Computed values

At the PBEsol level, a (110) slab of tetragonal Ag4TiSc [P4/mmm, no. 123] (9.7 Å thick) shows a magnetic moment per atom of 0.2 μ_B/atom. At the r²SCAN level, substitutional Sb on the As site (Sb_As) (4-fold site) in tetragonal Rh4TiCa2As3 [P-4m2, no. 115] (1/9 substitution) shows a D(E) averaged from about 0.4 eV below to about 0.4 eV above EF of 0.586 states/eV per atom. At the HSEsol level, neutral Bi on the Y site (Bi_Y) in orthorhombic BiY2SbO8 [Cmmm, no. 65] (24-atom simulation cell) shows a calculated widest gap in the density of states around EF of 1.526 eV and a calculated gap between the highest occupied and lowest unoccupied levels of 0.738 eV. According to HISS, In substituting for Ge in ZrCuGe [I4/mmm] (1 in 10) has a D(E) averaged from about 0.4 eV below to about 0.4 eV above EF of 0.258 states/eV per atom. At the PBEsol level, monoclinic Ga6PAs5 [C2, no. 5] shows a lowest optical phonon frequency at Γ (imaginary shown as negative) of 74.90 cm^-1. At the r²SCAN level, a neutral W-site vacancy (V_W) (site 6 of 6) in orthorhombic ordered Hf0.5Ti0.5W7 [Cmmm, no. 65] (32-atom simulation cell) shows a mean outward NN displacement Δr around the defect of -0.023 angstrom and a largest atomic shift in the host crystal of 0.133 angstrom. At the LDA level, substitutional Cd on the Al site (Cd_Al) in C15 Al2Yb (1/16 substitution) (remark: doubtful: it includes the strain energy of another functional's geometry) shows an energy of substitution of 0.1 eV. At the rVV10 level, rhombohedral PbSnO3 [R-3, no. 148] (remark: doubtful: it relaxed to a cell whose proportions differ from the given one's by over 8%) shows a bulk elastic modulus of 58 GPa. At the PBEsol level, a (100) slab of tetragonal Al3Ru4Mo [I4/mmm, no. 139] (4.2 Å thick) shows a surface formation energy of 2.6 J/m2. At the HSE06 level, InGa6As6Sb [Cm] shows a calculated widest gap in the density of states around EF of 0.282 eV and a calculated gap between the highest occupied and lowest unoccupied levels of 0.282 eV. At the PBEsol level, a neutral O-site vacancy (V_O) (next to 3 Cr and 2 Mg) in CaTi2O4-type Cr2MgO4 (vs. pure elements, 42 atoms/cell) (remark: not the ground state) shows an energy of formation of 5.0 eV. According to HSE06, a neutral native Au interstitial (Au_i) in monoclinic AuZrGe2 [C2/m, no. 12] (32-atom simulation cell) has a D(E) averaged from about 0.4 eV below to about 0.4 eV above EF of 0.318 states/eV per atom. At the MACE-MPA-0 (machine-learned potential) level, Ti8TaWCo6 [I4/mmm] shows a ΔHf of -0.3 eV/atom. According to r²SCAN, the (110) surface of TiRuFeAl [F-43m] (6.3 Å film) (remark: doubtful) has a D(E) averaged from about 0.2 eV below to about 0.2 eV above EF of 0.820 states/eV per atom, a spin polarisation in the vicinity of the Fermi level of -10.12 % and a largest on-site spin moment of 2.751 μB. At the PBEsol level, substitutional Sb on the P site (Sb_P) in trigonal U2PN2 [P-3m1, no. 164] (1/6 substitution) shows an energy of substitution of 1.9 eV. According to LDA, a freestanding sheet of NbOBr2 has an electron affinity of 4.8 eV. At the r2SCAN+D3(BJ) level, orthorhombic NbYN2O [Pmc21, no. 26] shows an average volume per atom of 13 Å³/atom. At the GAM level, MnAuO3 [P21/m] (remark: not the ground state) shows a largest on-site spin moment of 3.765 μB. According to WC, a (010) slab of orthorhombic PdPtLa2Mg4 [Amm2, no. 38] (8.5 Å thick) has a workfunction of 2.7 eV. At the PBEsol level, monoclinic Al2Ga5N5As2 [Cm, no. 8] shows a calculated Eg of 0.0 eV. According to vdW-DF-C09, a freestanding sheet of monoclinic MnMg2Cl6 [C2/m, no. 12] (1 monolayer) has a largest on-site spin moment of 4.594 μB. According to r²SCAN, neutral Ru on the Ti site (Ru_Ti) (site 2 of 4) in tetragonal Ru2Ti3 [P4/mmm, no. 123] (40-atom simulation cell) has a mean outward NN displacement Δr around the defect of -0.040 angstrom and a largest atomic shift in the host crystal of 0.080 angstrom. According to r²SCAN, tetragonal Mo3V5 [P4/mmm, no. 123] has a D(E) averaged from about 0.2 eV below to about 0.2 eV above EF of 1.040 states/eV per atom. At the PBEsol level, tetragonal GaAu2MgBa [I-4m2, no. 119] (remark: without LO-TO splitting) shows a highest Γ-point phonon frequency of 236 cm^-1.